Calculated properties

an intermediate of the gas-phase ligand exchange NbF5 + Al(CH3)2Cl → NbClF4 + Al(CH3)2F, singlet, with both the old and the new bonds / ωB97X-D3(BJ) / S_rel (298 K, 1 bar, separated reactants as zero) -176.0 J/(mol K) / Hirshfeld charge of the first reactant fragment -0.02 e
wurtzite AlN (space group P6_3mc), vacancy-assisted diffusion of substitutional boron on aluminum sites, path: the lowest for long-range travel within one plane, charge -3 / DFT (r2SCAN) (remark: a rival form or path lies close; not checked against measurements) / diffusion barrier at -1.5% volume change under isotropic (hydrostatic) strain 1.988 eV / diffusion barrier at +1.5% volume change under isotropic (hydrostatic) strain 1.959 eV / activation energy for migration under -2% biaxial strain in the (001) plane 1.897 eV / Em under [100] uniaxial stress at -1% strain (most favourable orientation) 1.965 eV / Em under [100] uniaxial stress at +1% strain (most favourable orientation) 1.972 eV
pyridine adsorbed on bare anatase TiO2(101), undissociated, 0.86 molecules/nm² / ωB97M-V//r²SCAN+rVV10 / electronic adsorption energy ΔE_ads, exothermic negative -1.38 eV
methylated amorphous SiO2 with 2.8 Si-CH3/nm² and 1.4 OH/nm² (model of SiOCH), reaction O-H* + HfCl4 → O-HfCl3* + HCl, surface cell area 1.45 nm², p = 10 Pa / transition-state theory on ωB97M-V//r²SCAN+rVV10 (remark: not checked against measurements; one patch of a glass that a learned potential made; the slab may have a lower form) / Arrhenius desorption energy E_des of the gaseous product, T = 250 °C 0.26 eV / log10 of the first-order rate constant for desorption of the gaseous product in s⁻¹ at 250 °C 11.4